Computed values

We ran DFT (r2SCAN) on AgInTeSe (I2₁2₁2₁) and found that its electronic permittivity by r2SCAN is 9.15.

When Mn on C's site in B4C (Cm) is calculated with r2SCAN, against HSE06's band edges, the defect's donor level, below the conduction-band bottom is 2.24 eV, the defect's acceptor level, above the valence-band top is 2.84 eV and the defect's deepest level, from the nearer band edge is 1.56 eV.